Computed values

1. low-cristobalite SiO2(101) with 4.9 single silanol groups per square nanometre, reaction O-Hf(NEtMe)3* + HCOOH → O-Hf(NEtMe)2(O2CH)* + HNEtMe (co-reactant's ligand exchange; following O-H* + Hf(NEtMe)4 → O-Hf(NEtMe)3* + HNEtMe; the grafted Hf is bonded to one O and one OH of the surface), A = 1.63 nm² per surface cell: RPBE//r²SCAN+rVV10 (remark: not checked against measurements; includes a rearrangement after desorption; other bonds change too) ΔE_des of the gaseous product -1.06 eV